{"compound": "amorphous In-Ga-O with In:Ga = 2:1", "system": "H atom (of a hydroxyl; nearest O at 0.994 and 1.72 Å; its O has Ga at 1.87 Å (which has 5 O), In at 2.16 Å (6 O)) at interstitial H (charge -1; as a hydroxyl; nearest metals Ga at 2.4 Å, In at 2.6 Å, Ga at 2.8 Å, In at 3.0 Å and In at 3.1 Å)", "method": "DFT-r2SCAN", "remark": "such values missed their lab check, which had only other elements; a learned potential made the glass; metals trap two of the electrons, and in HSE06 such forms are almost never as stable as charge +1", "NQCC C_Q for ²H [MHz]": 0.206, "η (EFG)": 0.07}
{"compound": "gaseous Cu(C5H2F7N2)2 (C5H2F7N2 has SMILES N=C(C(F)=C([NH-])C(F)(F)F)C(F)(F)F)", "system": "from the crystal with space group P21/c, 4 formula units per primitive cell", "method": "rev-vdW-DF2", "lowest ω_harm [cm-1]": 17}